Compound, Symmetry, System, Theory, Volume per atom [Å³ per atom]
monoclinic Nb1 Si6 Ta1 Ti1, "P2, No. 3", -, DFT (LDA), 13.9
ScInN2, P-3m1, -2.4% uniaxial strain along [0001], DFT-PBE, 12.1
orthorhombic Ge1 O6 Ti2, "C222, No. 21", -, SevenNet-l3i5 (machine-learned potential), 19.2
monoclinic Ni3 Sb2 Sn2, "C2/m, No. 12", (100) plane strained biaxially by +2%, optB88-vdW, 19.5